Q: What does rev-vdW-DF2 give for Ag1 Br4 Li1 [#15]?
A: The E_form is -0.62 eV per atom.